Calculated properties

When ordered Mg0.5Zn0.5O (#166) is calculated with DFT (LDA), the volume is 9.2 Å³ per atom. We ran GW (G0W0 from PBE) on zinc-blende ZnS (F-43m) (-3% biaxial strain in the (001) plane) and found that its computed smallest direct gap is 3.397 eV. In experiments on unstrained ZnS (zincblende, F-43m), the band gap is 3.54 eV (300 K, direct). We ran r2SCANh on WZ AlAs and found that its computed band gap is 2.58 eV. Measurements on AlAs (cubic, F-43m) find a band gap of 2.16 eV (indirect). When ZnO (#216) (pressurized to 10 GPa) is calculated with WC, the hole mass (harmonic mean over directions) is 0.381 m_e. Measurements on ZnO (wurtzite, P63mc) at ambient pressure find a hole mass of 0.59 m_e.